Calculated properties

ordered Hf$_{0.5}$Ti$_{0.5}$N (space group #123) was studied in the Boltzmann equation for a metal (on r2SCAN's electron-phonon coupling, with PBEsol's spin-orbit correction), where its electronic mean free path ℓ at T = 300 K from r²SCAN, with any spin–orbit coupling correction included equals 3.0 nm, its resistivity due to electron-phonon scattering at 300 K equals 23.46 μΩ cm, its line resistivity at 8 nm linewidth and 300 K (square cross-section, r2SCAN with any spin-orbit coupling correction) equals 25.1 μΩ cm, its Drude momentum relaxation time of electrons at 300 K in r2SCAN, with any spin-orbit coupling correction included equals 3.4 fs, its r2SCAN electrical resistivity anisotropy ratio (max/min, including any SOC correction) equals 1.24 and its lowest principal value of ρ$_e$-ph at 300 K from r2SCAN with any correction for spin-orbit interaction equals 20.45 μΩ cm.
Al$_4$As$_4$GeSi (space group #160) was studied in HSE06, where its calculated smallest direct band-gap energy E$_g$,dir equals 1.30 eV, its density equals 3.73 g/cc and its energy above the lowest-energy combination of other phases equals 24 meV atom⁻¹.